Calculated properties

formula & symmetry & system & theory & remark & result \\
\hline
hexagonal SiC & P6₃mc & interstitial B at the C core of the basal 90° Shockley partial, 4H polytype, Burgers vector 1/3⟨1-100⟩, line along ⟨11-20⟩, glide plane (0001), core structure: glide set, with the double-period reconstruction, one defect per 12.3 Å of line & r²SCAN & not checked against measurements & charge transition level ε(+1/-1) at the dislocation core, relative to the bulk VBM 0.96 eV; charge transition level ε(+3/+2) in the bulk, relative to the VBM 0.56 eV; charge transition level ε(+2/+1) in the bulk, relative to the VBM 1.12 eV; charge transition level ε(+1/-1) in the bulk, relative to the VBM 2.16 eV \\
cubic GaAs & F4̄3m & Be on Ga's site at the perfect screw dislocation, Burgers vector 1/2⟨110⟩, line along ⟨110⟩, core structure: glide set, reconstructed with a double period, one defect per 16.0 Å of line & r²SCAN & not checked against measurements & charge transition level ε(+1/-1) at the dislocation core, relative to the bulk VBM 0.32 eV \\